With r²SCAN, we obtain for InAl2P2Sb [#156] (under biaxial strain of +3.6% in the (0001) plane) a lattice strain Δd/d0 of the (0001) planes of -1.703 %.
Calculations on Mg2TiZn6 [#191] with r²SCAN yield a cell length a of 7.529 Å, a lattice constant c of 2.883 Å, a D_calc of 5.733 g/cm^3 and a mean NN distance of 2.615 Å.